Formula	Case	Method	Remark	Thermodynamic threshold energy at 0 K [eV]
the gas-phase dissociative ionization e⁻ + CoF(CO)3 → Co(CO)3⁺ + F + 2 e⁻	-	r2SCAN-D4//ωB97X-D3(BJ)	not checked against measurements; a ground state's spin is unsure	11.94
gas-phase dissociative electron attachment e⁻ + HNEt2 → CH3CHNHCH2CH3⁻ + H	parent molecule: diethylamine	CCSD(T)//ωB97X-D3(BJ)	not checked against measurements	4.20
gas-phase ion-pair formation e⁻ + SiCl2(NCMe) → SiCl2⁻ + MeCN⁺ + e⁻	NCMe: acetonitrile	CCSD(T)//ωB97X-D3(BJ)	not checked against measurements	11.37
gas-phase dissociative ionization e⁻ + MeCHO → CH2CHO + H⁺ + 2 e⁻	parent molecule: acetaldehyde	r2SCAN-D4//ωB97X-D3(BJ)	-	17.42
the gas-phase dissociative ionization e⁻ + In(allyl)3 → In(allyl)2⁺ + allyl + 2 e⁻	-	r2SCAN-D4//ωB97X-D3(BJ)	not checked against measurements	7.66
gas-phase dissociative electron attachment e⁻ + RhMe(CO) → RhMe⁻ + CO	-	B2GP-PLYP-D3(BJ)//ωB97X-D3(BJ)	not checked against measurements; spin-contaminated	1.69
gas-phase dissociative ionization e⁻ + PH2(OMe) → PH2⁺ + OCH3 + 2 e⁻	-	B2GP-PLYP-D3(BJ)//ωB97X-D3(BJ)	not checked against measurements	13.12
gas-phase dissociative electron attachment e⁻ + AsCl2(NHtBu) → AsCl(NHtBu)⁻ + Cl	-	ωB97M-V//ωB97X-D3(BJ)	not checked against measurements	1.90
the gas-phase dissociative electron attachment e⁻ + CF2Cl2 → CF2Cl + Cl⁻	-	r2SCAN-D4//ωB97X-D3(BJ)	not checked against measurements	-0.25
gas-phase electron-impact dissociative ionization e + AsHF2 → AsF2⁺ + H + 2e	-	r2SCAN-D4//ωB97X-D3(BJ)	not checked against measurements	11.92
gas-phase ion-pair formation e⁻ + MgHEt → MgH⁺ + C2H5⁻ + e⁻	-	PBE0-D3(BJ)//ωB97X-D3(BJ)	not checked against measurements	9.68
the gas-phase dissociative electron attachment e⁻ + ZnCl(hfac) → ZnCl⁻ + hfac	hfac: hexafluoroacetylacetonato	ωB97M-V//ωB97X-D3(BJ)	not checked against measurements	2.09
gas-phase ion-pair formation e⁻ + SiCl2(SMe) → SiCl2⁺ + SMe⁻ + e⁻	-	ωB97M-V//ωB97X-D3(BJ)	not checked against measurements	9.59
the gas-phase dissociative electron attachment e⁻ + TiCl4(NCMe) → TiCl3(NCMe) + Cl⁻	NCMe: acetonitrile	PBE0-D3(BJ)//ωB97X-D3(BJ)	not checked against measurements	-0.44
gas-phase DEA pathway from Fe(CO)2(NO) to the fragment anion NO⁻ and its neutral counterpart Fe(CO)2	-	r2SCAN-D4//ωB97X-D3(BJ)	not checked against measurements; the double hybrid and the other functionals disagree	2.70
gas-phase DEA pathway from Zn(CF3)2 to the fragment anion CF3⁻ and its neutral counterpart Zn(CF3)	-	ωB97M-V//ωB97X-D3(BJ)	not checked against measurements	1.27
reaction TiF3(NH3)(g) + e⁻ → TiF2(NH3)(g) + F⁻(g)	-	ωB97M-V//ωB97X-D3(BJ)	not checked against measurements	2.77
gas-phase ion-pair formation e⁻ + BMe2(StBu) → BMe2⁺ + StBu⁻ + e⁻	-	B2GP-PLYP-D3(BJ)//ωB97X-D3(BJ)	not checked against measurements	8.47
electron-induced dipolar dissociation (DD) of an isolated LuO molecule into Lu⁺ and O⁻	-	CCSD(T)//ωB97X-D3(BJ)	not checked against measurements	10.51
gas-phase dissociative electron attachment e⁻ + TiMeCl3 → TiCl3 + CH3⁻	-	CCSD(T)//ωB97X-D3(BJ)	not checked against measurements; some of this molecule's thresholds have a large triples correction	2.31
dissociative attachment of a free electron to AlH(CF3) (gas phase, products Al(CF3)⁻ and H)	-	r2SCAN-D4//ωB97X-D3(BJ)	not checked against measurements	1.25
gas-phase dipolar dissociation e⁻ + CuCl(OH2) → CuCl⁻ + H2O⁺ + e⁻	-	CCSD(T)//ωB97X-D3(BJ)	not checked against measurements	12.51
the gas-phase ion-pair formation e⁻ + AuMe(PF3) → Au(PF3)⁺ + CH3⁻ + e⁻	-	PBE0-D3(BJ)//ωB97X-D3(BJ)	not checked against measurements	10.59
gas-phase dissociative electron attachment e⁻ + WF5(SMe) → WF4(SMe)⁻ + F	-	B2GP-PLYP-D3(BJ)//ωB97X-D3(BJ)	not checked against measurements; a ground state's spin is unsure	2.47
the gas-phase dissociative ionization e⁻ + CHBr2 → CBr2 + H⁺ + 2 e⁻	-	r2SCAN-D4//ωB97X-D3(BJ)	not checked against measurements	17.40
the gas-phase dissociative ionization e⁻ + SiCl2(CO) → SiCl2 + CO⁺ + 2 e⁻	-	B2GP-PLYP-D3(BJ)//ωB97X-D3(BJ)	not checked against measurements	14.10
gas-phase ion-pair formation e⁻ + Si(nPr)(OMe)3 → Si(OMe)3⁻ + nPr⁺ (rearranged) + e⁻	-	B2GP-PLYP-D3(BJ)//ωB97X-D3(BJ)	not checked against measurements	9.81
gas-phase ion-pair process e + N2F4 → NF2⁺ + NF2⁻ + e	parent molecule: tetrafluorohydrazine	CCSD(T)//ωB97X-D3(BJ)	not checked against measurements	11.34
I⁻ formation from gaseous TaOI by electron-induced ion-pair dissociation, leaving TaO⁺	-	B2GP-PLYP-D3(BJ)//ωB97X-D3(BJ)	not checked against measurements; a ground state's spin is unsure	7.98
gas-phase dissociative electron attachment e⁻ + BCpCl2 → BCpCl + Cl⁻	-	CCSD(T)//ωB97X-D3(BJ)	not checked against measurements	1.58
the gas-phase dissociative ionization e⁻ + SiMe(OEt)2 → Si(OEt)2⁺ + CH3 + 2 e⁻	-	r2SCAN-D4//ωB97X-D3(BJ)	not checked against measurements	9.81
the gas-phase dissociative ionization e⁻ + BH3(py) → BH2(py)⁺ + H + 2 e⁻	py: pyridine	CCSD(T)//ωB97X-D3(BJ)	not checked against measurements	9.04